Compound & Case & Method & Remark & Reactive adsorption energy from the gas (negative if exothermic) [eV] \\
\hline
acetic acid adsorbed on amorphous SiO2 with 4.1 Si-CH3 per nm² & coverage 0.69 per nm², reacted: C3H7O2 (with CH3 from the surface, on Si) & r2SCAN+rVV10 & not checked against measurements; one small patch, and a learned potential made the glass; other products may be lower & -1.11 \\